{"formula": "tetragonal FeSnF5", "sg": "I4", "xc": "r²SCAN", "energy of formation [eV per atom]": -2.45}